Within r2SCAN ΔSCF on r2SCAN+rVV10 geometries, a Zn atom (in CH3Zn; bonded to C, and to 3 Mo of the surface) of reacted ZnMe2 (split into CH3Zn (on Mo) and CH3 (on Mo)) on bare Mo(110) (coverage 0.89 per nm²) (remark: its lab check passed, but had no case like this; its calibration, in a metal, may not carry over; other products may be lower) is found to have a binding energy of the Zn 2p3/2 photoemission line (zero at the Fermi level, calibrated using one measured line) of 1020.90 eV.